According to r²SCAN+rVV10, LiLa₃SnTe₃ (#9) has a bulk elastic modulus of 47 GPa.
According to r²SCAN+rVV10, RbY₂InSe₄ (#166) has a computed energy band gap of 1.45 eV.